First-principles data

When RhHf$_{6}$As$_{2}$ (P$\bar{6}$2m, hexagonal) is calculated with r2SCAN, the imaginary part of the dielectric constant due to interband transitions at 3 eV is 14 and the imaginary part of the dielectric constant due to interband transitions at 5 eV is 11. When NpMnSrO$_{5}$ (P$\bar{1}$, triclinic) is calculated with r2SCAN+U, the 300 K effective density of valence-band states N$_{V}$ is 1.2e+20 cm⁻³, the splitting between the top valence band and the next same-spin band is 0.14 eV and the magnitude of the VBM offset between spin channels is 1.51 eV.